Simulation summary

| crystal | space group | theory | remark | result |
|---|---|---|---|---|
| GaCu4Y | Cmmm | sX-LDA | - | computed E_gap 0.00 eV |
| FeTaTeSe2 | Pm | HSE06+D3(BJ) | not the ground state | net magnetization 0.59 μ_B/atom |
| MgGePAs | I212121 | r²SCAN | - | volume 23.3 A^3/atom |
| Ni2ScCaAs2 | P-3m1 | GGA-PBEsol | - | average DOS within approximately ±0.2 eV of the Fermi level 0.764 states/eV per atom; shear modulus (VRH average) 42.73 GPa; Young's modulus (Voigt–Reuss–Hill average) 111.7 GPa; elastic tensor component C11 201.5 GPa; elastic tensor component C12 100.3 GPa; elastic tensor component C13 68.72 GPa |